Computed values

With evGW@r²SCAN, we obtain for Li₂CuTaTe₄ (No. 111) a calculated band gap of 2.8 eV.
With r²SCAN+D3(BJ)-ATM, we obtain for Sc_Pd⁰ in Sc₂Pd₂Sn (No. 166) (pure-element reservoirs, 35-atom supercell) a formation enthalpy of 1.8 eV.
Calculations on Li₂BrI (110) (No. 122) (8.6 Å thin film) with hybrid DFT (HSE06) yield a surface energy σ of 0.1 J/m^2.
Calculations on a neutral Au interstitial in Sr2Au2Ge3 (P21/m) (28-atom cell) with vdW-DF3-opt1 yield a D(E) averaged from about 0.4 eV below to about 0.4 eV above EF of 0.346 states/eV per atom.
With DFT-PBEsol, we obtain for Ta₅Mo₄Pt (No. 123) a bulk modulus K of 248 GPa.
With optB88-vdW, we obtain for HfTi₃As₂P₂ (112̄0) (No. 156) (7.1 Å thin film) (remark: doubtful: it includes the strain energy of another functional's geometry) a surface energy σ of 1.8 J/m^2.
Calculations on D022 NbAl3 (I4/mmm) with DFT (r2SCAN) yield a unit cell dimension a of 3.834 Å and a cell length c of 8.578 Å. In experiments on NbAl3 (I4/mmm), a = 3.841, c = 8.609 Å (D0_22).
Calculations on Mg₈Ga (001) (No. 139) (8.8 Å thin film) with DFT-PBEsol yield an E_vac − EF of 3.7 eV.
Calculations on V_Ni⁰ in CoNi₂ (No. 71) (periodic cell with 27 atoms) with PBEsol+DMFT yield a long-time d-shell moment in the paramagnet (maximum over sites) of 1.352 μ_B and a largest instantaneous d-electron local moment of 1.778 μ_B.
With DFT (r2SCAN), we obtain for Fe substituting for Co (site 1 of 2) in NbWCo6 (P-6m2) (1 in 18) a D(E) averaged from about 0.4 eV below to about 0.4 eV above EF of 0.831 states/eV per atom.
Calculations on Cd_Ti in LiNbO3-type zinc metatitanate (substituted fraction x = 1/8) with hybrid DFT (HSE06) yield a substitution energy of 10.9 eV.
Calculations on Zrᵢ⁰ in Zr₄Ag (No. 139) (periodic cell with 25 atoms) with OFR2 yield a D(E) averaged from about 0.4 eV below to about 0.4 eV above EF of 1.060 states/eV per atom.
With hybrid DFT (HSE06), we obtain for NiCu₃ (100) (No. 139) (5.3 Å thin film) (remark: doubtful: it includes the strain energy of another functional's geometry) a surface energy σ of 1.7 J/m^2.
With DFT (r2SCAN), we obtain for TiMo₂NbC₄ (010) (No. 12) (7.7 Å thin film) a mean distance to the closest neighbouring atom of 2.070 Å, a z_max − z_min of the slab's atomic positions of 6.316 Å and a shortest interatomic distance of 1.998 Å.
With rev-vdW-DF2, we obtain for V_Se⁰ (site 1 of 3) in CaSn₄Se₅ (No. 71) (periodic cell with 30 atoms) a calculated occupied-unoccupied gap of 0.153 eV.
With DFT (r2SCAN), we obtain for Bi_Si (6-fold site) in benitoite-type BaSi₄O₉ (substituted fraction x = 1/8) a unit cell dimension a of 6.705 Å, a cell length c of 9.816 Å, an avg. dopant–NN distance (6 neighbors) of 2.205 Å and a change in cell volume per atom of 10.91 %.
With r²SCAN+SOC, we obtain for La2GaAl2Ge (P-6m2) a D(E) averaged from about 0.2 eV below to about 0.2 eV above EF of 0.405 states/eV per atom.
With DFT-PBEsol, we obtain for Cuᵢ⁰ in chromium diarsenide (CrAs₂) (No. 34) (in the arsenic-rich limit, using a cell of 36 atoms) a formation enthalpy of 1.1 eV.
Calculations on La₅NS₄ (100) (No. 139) (8.1 Å thin film) with hybrid DFT (HSE06) yield a calculated band gap of 0.0 eV.
Calculations on Se_Cl (3-fold site) in CsBeCl₃ (No. 12) (substituted fraction x = 1/18) with PET-OMat-S (machine-learned potential) yield a substitution energy of 2.8 eV.
Calculations on K₄CdP₂ (No. 166) with DFT (r2SCAN) yield a volume per atom of 36 Å^3/atom.
With HSE06+D3(BJ), we obtain for a neutral Ta vacancy (4-fold site) in TaMoS3Te (Pm) (24-atom cell) a D(E) averaged from about 0.4 eV below to about 0.4 eV above EF of 0.170 states/eV per atom.
Calculations on V_Ti⁰ (14-fold site) in Ti₃InO (No. 63) (periodic cell with 30 atoms) with optB88-vdW yield a D(E) averaged from about 0.4 eV below to about 0.4 eV above EF of 0.754 states/eV per atom.
With DFT-PBEsol, we obtain for V_Cu⁰ (8-fold site) in MnCu₃Al₄ (No. 123) (pure-element reservoirs, 32-atom supercell) a formation enthalpy of 0.3 eV.
Calculations on V₂Mo₂C₃ (No. 12) with mBEEF (remark: doubtful: it includes the strain energy of another functional's geometry) yield a formation enthalpy of -0.3 eV per atom.
With HSE06+D3(BJ), we obtain for an atomically thin sheet of ZrSnS₄ (No. 12) (number of layers: 1) a calculated minimum direct band gap of 2.360 eV and a hole conductivity effective mass (directional harmonic mean) of 0.361 m0.
Calculations on As_Pt⁰ (4-fold site) in BaPt₂As₂ (No. 139) (periodic cell with 30 atoms) with DFT (r2SCAN) yield a D(E) averaged from about 0.4 eV below to about 0.4 eV above EF of 0.342 states/eV per atom.
With r²SCAN+rVV10, we obtain for Ni₃Bi₂Te₂ (110) (No. 12) (11.3 Å thin film) a surface energy σ of 0.8 J/m^2.
Calculations on Sc₂GeTe (No. 160) with DFT (r2SCAN) yield a D(E) averaged from about 0.4 eV below to about 0.4 eV above EF of 0.262 states/eV per atom.
With MACE-MPA-0 (machine-learned potential), we obtain for Nb₂Co₃Cu (110) (No. 40) (8.5 Å thin film) a surface energy σ of 2.4 J/m^2.
With DFT (LDA), we obtain for MoNi2Al (P4/mmm) (remark: doubtful: it includes the strain energy of another functional's geometry) a formation enthalpy of -0.4 eV per atom.
With DFT-PBEsol, we obtain for Zr₃N₂ (No. 160) a calculated band gap of 0.0 eV.